Compound, Space group, Case, Functional, Remark, Formation energy per atom relative to the parent bulk crystal at 0 K [eV atom⁻¹], Excess energy normalized by the nominal surface area at 0 K [J m⁻²]
Pd2Al3, P-3m1, "free-standing 0.64 nm diameter [10-10] nanowire, 15 atoms per repeat, as Al9Pd6", RPBE on rescaled r2SCAN geometries, not checked against measurements; partly reconstructed from the ideal cut, 0.811, 1.28
ZrSi₂, Cmcm, "free-standing wire, 1.32 nm across and running along [001],, modeled as a periodic Zr₁₀Si₂₀ cell of 30 atoms", PBEsol on rescaled r2SCAN geometries, not checked against measurements, 0.611, 1.96
OsSi, Pm-3m, "free-standing wire, 0.87 nm across and running along [111],, modeled as a periodic Os₁₂Si₁₂ cell of 24 atoms", PBEsol on rescaled r2SCAN geometries, not checked against measurements, 0.935, 2.58
AuAl₂, Fm-3m, "suspended (111)-oriented film, 1.04 nm in thickness,, 9-atomic-layer slab, Al-terminated on both sides, unrelaxed spacing of 0.87 Å to the subsurface Au layer", r2SCAN meta-GGA, not checked against measurements, 0.266, 1.23